| compound | space group | system | functional | remark | result |
|---|---|---|---|---|---|
| Hg2STe | R3m, #160 | indium-for-mercury substitution (next to 1 S and 3 Te), sublattice concentration 1/14 | SevenNet-l3i5 (machine-learned potential) | - | substitution energy -0.75 eV |
| Nb2PbBaO6 | P4/mmm, #123 | neutral oxygen-site vacancy (2-fold site), 40-atom supercell | PBEsol | - | mean outward shift of the defect site's first shell of neighbours -0.084 Å; largest shift of a host atom 0.286 Å |
| IrPtGe2 | Pmc21 | (010) surface, 18.8 Å film | PBE | - | density of states within about 0.2 eV of the Fermi level 0.199 states/eV per atom |
| GaAlNP | R3m | - | WC | doubtful: it includes the strain energy of another functional's geometry | formation energy -0.40 eV per atom |